First-principles data

HfZrO4 [Pc], Ta on Hf's site next to a vacancy of O, polar orthorhombic phase, Hf and Zr in alternate (001) planes, charge -2, spin 1/2, on the O site with 1 Hf and 2 Zr at a mean 2.11 Å, about C1 symmetry, nucleus: Ta with 5 O at 2.04 to 2.38 Å and 1 Zr at 2.83 Å, part of the defect and with the most spin | PBEsol on HSE06 geometries (remark: transition-metal guests' couplings missed their lab check; much of the isotropic part may be the PAW potential's error; the PAW potential made test molecules' isotropic parts too large; the orbital term is left out, and may be large; the isotropic part lacks core polarization) | Fermi contact term of the ¹⁸¹Ta hyperfine coupling -13.5 MHz